At the r²SCAN+D3(BJ) level, BeBrCl (No. 46) (+1% axial strain in the [001] direction) shows a largest Cl–ligand distance in the first coordination shell of 2.025 Å and an avg. transverse strain εT of -0.278 %.
At the r²SCAN+D3(BJ) level, VOCl (Pmmn) shows a largest Cl–ligand distance in the first coordination shell of 2.367 Å.